Compound & System & Method & Adsorption energy of H in the RPA [eV] \\
\hline
(110) B2 PdCu surface & sites: 1 & RPA, on RPBE's structures & -0.53 \\